| Formula | Space group | System | Method | Result |
|---|---|---|---|---|
| rock-salt ZrC | Fm-3m | P substituting for C, 1 in 16 | PBE | density of states N(E) averaged over approximately E_F ± 0.4 eV 0.175 states/eV per atom |
| In₂TeSe | No. 186 | Cd substitutional on In (next to 1 In and 3 Se), 1 out of 16 | PET-OMat-S+D3(BJ) (machine-learned potential) | ΔE_sub 0.37 eV |
| KLaTi2O6 | I-42m | (100) surface, 5.5 Å film | r2SCAN | theoretical energy band gap 3.49 eV |
| ZrTiN2 | R-3m | Mo substituting for Ti, 1 in 7 | r2SCAN | a-axis length 3.146 Å; c-axis lattice parameter 15.19 Å; mean dopant-site bond length (CN = 6) 2.245 Å; volume change per atom 0.285 % |
| Ti₂CrN₃ | No. 164 | Nb substitutional on Cr, 1 out of 4 | PBEsol | ΔE_sub -1.18 eV |
| Rb₂PtCl₄ | No. 123 | Pd substitutional on Pt, 1 out of 4 | HSEsol | theoretical largest energy gap near the Fermi level 3.025 eV; theoretical energy separation between the highest filled and lowest empty states 3.025 eV |
| CdCl2-type CoCl2 | R-3m | sheet, 4 layers | rVV10 | magnetization M 1.00 Bohr magnetons per atom |
| sinoite (Si₂N₂O) | - | Sb substitutional on Si, 1 out of 12 | PBE0@PBE | theoretical energy separation between the highest filled and lowest empty states 2.332 eV; M_tot per cell 1 Bohr magnetons; largest atomic spin magnetic moment 0.193 Bohr magnetons |